Task: estimate the PBEsol on r²SCAN+rVV10 geometries result for an unsupported 6-cation-layer (100) slab cleaved from ferroelectric o-HfO₂ (Pca21) (polar c axis, 1 O adsorbed as peroxide per 25 Å² cell on each surface) (remark: not checked against measurements; the bare film is only metastable).
Answer: adsorption energy per O atom as peroxide, relative to the bare film and O₂ (negative if favorable) -0.065 eV

Q: What does one-shot HSE06 on r²SCAN+rVV10 orbitals and geometries give for a free-standing (100) film of 8 cation layers cut from tetragonal (P42/nmc) Hf0.5Zr0.5O2 (indexed on a 3.6 × 3.6 × 5.2 Å cell, Hf and Zr in alternate planes, with 1 HF taken up on each face per 37 Å² cell) (remark: not checked against measurements; the bare film is only metastable; it may have no barrier to the lower form; only metastable)?
A: The mean HF uptake energy per molecule, relative to the adsorbate-free film (negative if downhill) is -2.729 eV.

Task: estimate the PBEsol on r²SCAN+rVV10 geometries result for an unsupported 6-cation-layer (100) slab cleaved from ferroelectric o-ZrO₂ (Pca21) (c as the polar axis, uptake of 1 H₂O per surface in a 26 Å² cell) (remark: the same calculation in r2SCAN+rVV10 missed its lab check; the bare film is only metastable).
Answer: mean H₂O uptake energy per molecule, relative to the adsorbate-free film (negative if downhill) -1.818 eV